DFT results

[HSEsol] Ca1 Cu2 Ge1(10-10) slab (P6₃/mmc), film 10.7 angstroms in thickness (remark: doubtful): electronic DOS in a window of about ±0.2 eV centered on the Fermi energy = 0.347 states/eV per atom